formula; space group; case; functional; remark; surface energy γ [J/m2]; measured
(0 1 0) monoclinic RuCoNi surface; P21/m; 5.1 Å film; MACE-MPA-0 (machine-learned potential); -; 2.48; -
(0 1 0) monoclinic ordered Zr0.5Hf0.5Si surface; P21/m; 5.6 Å film; PET-OMAD-S (machine-learned potential); -; 1.97; -
(1 0 0) C49 hafnium disilicide surface; Cmcm; 5.5 Å film; DFT-r2SCAN; doubtful: it includes the strain energy of another functional's geometry; 2.13; -
(11-20) trigonal Pb3S2Se surface; P-3m1; 8.4 Å film; DFT-PBEsol; -; 0.35; -
(1 0 0) chalcostibite copper antimony disulphide surface; -; 6.0 Å film; DFT-PBEsol; -; 0.47; -
(1 0 0) orthorhombic ordered NiGe0.5Si0.5 surface; Pmn21; 10.2 Å film; AM05; doubtful: it includes the strain energy of another functional's geometry; 1.96; -
(11-20) wurtzite indium monophosphide surface; P63mc; 4.1 Å film; DFT-r2SCAN; -; 0.55; InP (F-43m): surface energy = 0.86 J/m² (single crystal, (110) face, indentation bend fracture)
monoclinic ZrO2; P21/c; (001) surface, 7.8 Å film; DFT-PBE; doubtful: it includes the strain energy of another functional's geometry; 1.13; ZrO2 (monoclinic, P21/c): mean surface energy = 1.9 J/m² (surface enthalpy, derived from calorimetric data)
(0 1 0) MnP-type palladium monogermanide surface; Pnma; 7.1 Å film; DFT-PBE; -; 1.05; -
rock-salt ZrC; Fm-3m; (001) surface, 9.4 Å film; DFT-PBEsol; doubtful: it includes the strain energy of another functional's geometry; 1.85; ZrC (Fm-3m): mean surface energy = 0.9 J/m²
Si2CGe; P3m1; (11-20) surface, 8.6 Å film; PET-OMAD-S (machine-learned potential); -; 0.50; -
(1 0 0) tetragonal NaAlGe surface; P4/nmm; 6.2 Å film; SevenNet-l3i5 (machine-learned potential); -; 0.46; -
rhombohedral CoAl (cobalt monoaluminide); R-3m; (10-10) slab, 3.9 Å film; DFT-PBE; -; 1.68; -
(0 1 0) orthorhombic FeCoB surface; Ima2; 7.5 Å film; PET-OMat-S (machine-learned potential); -; 3.23; -
(11-20) rhombohedral InAlPAs surface; R3m; 8.2 Å film; DFT-PBEsol; -; 0.68; -
orthorhombic CsSrBr3 (cesium strontium bromide); Pnma; (1 0 0) slab, 12.6 Å film; PET-OMAD-S (machine-learned potential); -; 0.20; -